Simulation summary

perovskite-type SrTiO3 in which lanthanum replaces 1 of the strontium atoms and gallium replaces 1 of the titanium atoms in 8 formula units, one SQS realization, zero-stress geometry, s.g. P1 by DFT (PBEsol) (remark: not checked against measurements) -> softest optical mode frequency at Γ (40 atoms per cell, LO-TO splitting not included) 32 1/cm, maximum zone-center optical frequency ω_max for the 40-atom cell excluding LO-TO splitting 810 1/cm
perovskite phase of SrTiO3, (110) film clamped to the lattice of SrVO3, space group Imm2 by DFT (PBEsol) (remark: not checked against measurements) -> softest optical mode frequency at Γ (20 atoms per cell, LO-TO splitting not included) 54 1/cm, maximum zone-center optical frequency ω_max for the 20-atom cell excluding LO-TO splitting 844 1/cm
rock-salt MgO with 1 Be for Mg in 16 formula units, (111) film at +2% biaxial strain, space group Cm by DFT (PBEsol) (remark: not checked against measurements) -> softest optical mode frequency at Γ (32 atoms per cell, LO-TO splitting not included) 183 1/cm, maximum zone-center optical frequency ω_max for the 32-atom cell excluding LO-TO splitting 721 1/cm
rutile TiO2 supercell (16 formula units) with 1 Sc and 1 Ta substituting for Ti atoms, lowest arrangement found, stress-free, space group Fmm2 by DFT (PBEsol) (remark: not checked against measurements) -> softest optical mode frequency at Γ (48 atoms per cell, LO-TO splitting not included) 29 1/cm, maximum zone-center optical frequency ω_max for the 48-atom cell excluding LO-TO splitting 828 1/cm
rutile-type TiO2, monoclinic Cc film, (111) orientation, biaxial strain of +3% by DFT (PBEsol) (remark: not checked against measurements) -> softest optical mode frequency at Γ (24 atoms per cell, LO-TO splitting not included) 50 1/cm, maximum zone-center optical frequency ω_max for the 24-atom cell excluding LO-TO splitting 770 1/cm
perovskite phase of LaScO3, (110) film, -2% biaxial epitaxial strain, Pnma by DFT (PBEsol) (remark: not checked against measurements) -> softest optical mode frequency at Γ (20 atoms per cell, LO-TO splitting not included) 92 1/cm, maximum zone-center optical frequency ω_max for the 20-atom cell excluding LO-TO splitting 675 1/cm
TiO2:La,Cl (rutile, 1 La_Ti + 1 Cl_O in 8 f.u.), Imm2 symmetry, lowest in energy of the configurations tested, relaxed at zero stress by DFT (PBEsol) (remark: not checked against measurements) -> softest optical mode frequency at Γ (24 atoms per cell, LO-TO splitting not included) 25 1/cm, maximum zone-center optical frequency ω_max for the 24-atom cell excluding LO-TO splitting 815 1/cm
perovskite phase of BaSnO3, film orientation: (111), biaxial strain: +2%, SG: R-3c by DFT (PBEsol) (remark: not checked against measurements; functionals give different space groups) -> softest optical mode frequency at Γ (20 atoms per cell, LO-TO splitting not included) 67 1/cm, maximum zone-center optical frequency ω_max for the 20-atom cell excluding LO-TO splitting 691 1/cm
rutile TiO2 supercell (8 formula units) with 1 Sc and 1 Sb substituting for Ti atoms, space group C2/m, lowest-energy configuration sampled, fully relaxed at zero pressure by DFT (PBEsol) (remark: not checked against measurements) -> softest optical mode frequency at Γ (24 atoms per cell, LO-TO splitting not included) 67 1/cm, maximum zone-center optical frequency ω_max for the 24-atom cell excluding LO-TO splitting 800 1/cm
perovskite CaTiO3 with 1 Al for Ti and 1 Ta for Ti in 8 formula units, lowest arrangement found, stress-free, space group P-1 by DFT (PBEsol) (remark: not checked against measurements) -> softest optical mode frequency at Γ (40 atoms per cell, LO-TO splitting not included) 50 1/cm, maximum zone-center optical frequency ω_max for the 40-atom cell excluding LO-TO splitting 841 1/cm
perovskite SrTiO3:Hf (1 Hf_Ti per 8 f.u.), stress-free, space group R3 by DFT (PBEsol) (remark: not checked against measurements) -> softest optical mode frequency at Γ (40 atoms per cell, LO-TO splitting not included) 58 1/cm, maximum zone-center optical frequency ω_max for the 40-atom cell excluding LO-TO splitting 837 1/cm
rutile TiO2 with 1 In for Ti and 1 interstitial Li in 8 formula units, lowest arrangement found, stress-free, space group P1 by DFT (PBEsol) (remark: not checked against measurements) -> softest optical mode frequency at Γ (25 atoms per cell, LO-TO splitting not included) 62 1/cm, maximum zone-center optical frequency ω_max for the 25-atom cell excluding LO-TO splitting 794 1/cm